Calculated properties

Q: What does r2SCAN with semicore states give for an In atom (bonded to 5 O at 2.02 to 2.23 Å) in amorphous mixed oxide of indium, gallium and zinc in the atomic proportions 4:2:3 (defect-free, quenched sample 5) (remark: such values missed their lab check, which had only other elements; a learned potential made the glass)?
A: The ¹¹⁵In NMR quadrupolar coupling parameter C_Q is -250 MHz.

Q: What does HSE06 give for Si on Hf's site in HfO2 in Pca21 (in its lowest form at each charge) (remark: not checked against measurements)?
A: The change in defect formation energy at -1.5% volumetric strain under hydrostatic deformation, charge state 0 is -73 meV, the change in defect formation energy at +1.5% volumetric strain under hydrostatic deformation, charge state 0 is 34 meV, the formation energy at -2% (001) biaxial strain relative to the unstrained crystal, q = 0 is -158 meV, the formation energy at +2% (001) biaxial strain relative to the unstrained crystal, q = 0 is -153 meV, the ΔE^f (q = 0, σ ∥ [100], ε = -1%) is 67 meV and the ΔE^f (q = 0, σ ∥ [100], ε = +1%) is -97 meV.

Q: What does r2SCAN give for Al substituting for Ni at the Σ5 (210)[001] symmetric tilt grain boundary in fluorite NiSi2 (most stable site, one solute atom per 1.30 nm²)?
A: The shortest Al–Ni interatomic distance involving the solute is 2.33 Å, the shortest Al–Si interatomic distance involving the solute is 2.40 Å, the atoms-in-molecules (AIM) charge of the Al solute atom is 2.11 e and the V<sub>Voronoi</sub> of the Al solute is 14.5 Å3.

Task: estimate the PBE0-D3(BJ) on r2SCAN+rVV10 geometries result for the reaction Si-O + H2 → Si-H + H-O of one molecule with one Si-O bond in OSG network (SiCOH) of composition Si<sub>30</sub>C<sub>10</sub>O<sub>55</sub>H<sub>30</sub> with a third as many CH3 groups as silicon atoms (at one 1.63 Å bond picked for a low product, with the attacked Si bonded to 3 O and 1 C, and the leaving O to 2 Si at an angle of 145° to the bond) (remark: the same calculation in r2SCAN+rVV10 missed its lab check on reaction energies; the glass is a bond-switching model).
Answer: reaction energy relative to the gas-phase molecule and the pristine glass (negative = exothermic) 0.58 eV